Simulation summary

C2H8CdCl3N (P21/c, monoclinic)
functional: r2SCAN+rVV10
shear modulus of elasticity: 6.1 GPa
Young's modulus E: 16.4 GPa
Poisson's ratio σ: 0.34
theoretical density: 2.41 g/cc
bulk modulus B: 15.8 GPa
A^U: 2.5

RbAu(SeO4)2 (C2/m)
functional: hybrid DFT (HSE06)
calculated E_g^dir: 3.19 eV
calculated E_g^SOC: 3.27 eV
calculated min. direct gap (incl. SOC): 3.27 eV

Be1 O1 (P63/m, hexagonal)
functional: DFT (r2SCAN)
hole eff. mass (ab plane): 4.3 m_e
hole effective mass along the c axis: 4.5 m_e

Gd1 Ni1 Sn1 (Pnma, orthorhombic)
functional: DFT (r2SCAN)
average net Bader charge per Gd atom: 1.48 e
average net Bader charge per Ni atom: -0.81 e
average net Bader charge per Sn atom: -0.67 e

Ni1 Zn3 (P63/mmc, hexagonal)
functional: DFT (r2SCAN)
real dielectric function ε_1(633 nm): -5.2
imaginary part of the dielectric function at 633 nm: 8.7

Bi1 Ir1 Sc4 (P21/m, monoclinic)
functional: DFT (r2SCAN)
bismuth electric field gradient (V_zz): 36.6 ×10²¹ V/m²
η_Q(Bi): 0.05
absolute value of eQV_zz/h at the bismuth nucleus: 373 MHz
highest NQR transition frequency for Bi: 62.2 MHz

Ag1 O4 P1 Zn1 (I-4, tetragonal)
functional: DFT (r2SCAN)
m*_DOS (electrons): 0.44 m_e
effective conduction band density of states (300 K): 7.4e+18 per cm³
effective mass (holes): 5.4 m_e
effective hole mass for density of states calculations: 17 m_e
N_V (300 K): 1.7e+21 per cm³
energy spacing of the two uppermost valence bands: 0.33 eV

Cr1 O6 P2 (C2/c, monoclinic)
functional: r2SCAN+U shifted to the HSE06 gap
direct absorption onset at α = 1 μm⁻¹: 4.89 eV
calculated absorption onset energy minus bandgap: 0.06 eV
direct absorption onset at α = 10 μm⁻¹: 6.95 eV
direct absorption coefficient at 589 nm: 0.00 per μm
ideal solar cell efficiency η (thickness L = 0.5 μm, direct absorption): 0.0 %

Bi2 La1 Ni2 (P4/nmm, tetragonal)
functional: DFT (r2SCAN)
Drude plasma energy ħΩ_p: 3.53 eV
rms Fermi velocity ⟨v_F²⟩^(1/2): 4.94 ×10⁵ m/s
ρ_0λ product: 20.7 ×10⁻¹⁶ Ω m²
ħω_p,min: 2.87 eV
maximum plasma energy ħω_p: 3.82 eV
ρ × λ (best axis): 17.6 ×10⁻¹⁶ Ω m²

TaRu5Si4 (P4/mmm)
functional: DFT (r2SCAN)
K_0: 276 GPa

YScCu2Sn2 (P3m1)
functional: DFT (r2SCAN)
occupation n_4d per Y atom: 2.3
mean energy of the filled yttrium 4d states measured from the Fermi level: -2.61 eV
occupation n_3d per Sc atom: 1.9
mean energy of the filled scandium 3d states measured from the Fermi level: -2.20 eV
occupation n_3d per Cu atom: 9.7
mean energy of the filled copper 3d states measured from the Fermi level: -3.54 eV

C12H14N8S2 (C2/c, monoclinic)
functional: hybrid DFT (HSE06)
calculated band gap: 4.74 eV

RaSrBiCmO6 (P-1, triclinic)
functional: DFT (r2SCAN)
per-atom curium 5f orbital population (occupied states): 7.1
center of gravity of occupied Cm 5f states relative to the valence band edge E_v: -1.07 eV
occupation n_2p per O atom: 5.0
DOS-weighted average of E − E_VBM over occupied O 2p states: -2.63 eV

B2 La1 Rh1 Ru1 (F222, orthorhombic)
functional: DFT (r2SCAN)
C44: 50.7 GPa
C55: 83.5 GPa
C66: 62.5 GPa

Y2Pd3AgAl4 (P-4m2)
functional: DFT (r2SCAN)
C11: 111 GPa
C12: 106 GPa
C13: 108 GPa
C33: 122 GPa
C44: 41.9 GPa
C66: 33.9 GPa

In5 La6 Zn1 (Cmmm, orthorhombic)
functional: DFT (r2SCAN)
volume per atom: 30.4 A^3/atom

Cs1 Fe1 O6 Ti2 (C2/c, monoclinic)
functional: r2SCAN+U shifted to the HSE06 gap
n (λ = 589 nm, E at 28° to c): 1.91
n_b(589 nm): 2.02
n(589 nm) at 47° from the a axis: 2.02

Cl8 Fr3 Pu2 (P-1, triclinic)
functional: r2SCAN+U
shortest Pu–Cl bond length: 2.75 Å
shortest Fr–Cl bond length: 3.47 Å

Fe1 Pt1 Rh1 Ta1 (Pmmm, orthorhombic)
functional: DFT (r2SCAN)
mean Ta Bader volume: 12.5 Å3
mean Fe Bader volume: 11.0 Å3
mean Rh Bader volume: 15.8 Å3
mean Pt Bader volume: 18.4 Å3

Nb12 Sn3 Zn1 (Pmmm, orthorhombic)
functional: DFT (r2SCAN)
interband part of Im ε(ω) at a photon energy of 0.5 eV: 103
interband part of Im ε(ω) at a photon energy of 0.75 eV: 62
interband part of Im ε(ω) at a photon energy of 1 eV: 32
interband part of Im ε(ω) at a photon energy of 1.25 eV: 35
interband part of Im ε(ω) at a photon energy of 1.5 eV: 33
interband part of Im ε(ω) at a photon energy of 2 eV: 27

CaAl2Sb2O7 (R32)
functional: DFT (r2SCAN)
m*_DOS (electrons): 3.5 m_e
effective conduction band density of states (300 K): 1.6e+20 per cm³
ΔE to next CB: 1.35 eV
effective mass (holes): 2.4 m_e
effective hole mass for density of states calculations: 2.5 m_e
N_V (300 K): 9.9e+19 per cm³

KSr2TiCl8 (P2/m)
functional: r2SCAN+U+rVV10 shifted to the HSE06 gap
direct absorption onset at α = 1 μm⁻¹: 4.47 eV
calculated absorption onset energy minus bandgap: 1.68 eV
direct absorption onset at α = 10 μm⁻¹: 4.91 eV
direct absorption coefficient at 589 nm: 0.00 per μm
ideal solar cell efficiency η (thickness L = 0.5 μm, direct absorption): 0.0 %

Fe3Rh4Zn (R-3m)
functional: DFT (r2SCAN)
calculated band gap: 0.00 eV

Ag1 Ce1 S3 Tl1 (Cmcm, orthorhombic)
functional: r2SCAN+rVV10
average net Bader charge per Tl atom: 0.65 e
average net Bader charge per Ag atom: 0.31 e
average net Bader charge per Ce atom: 1.93 e
average net Bader charge per S atom: -0.96 e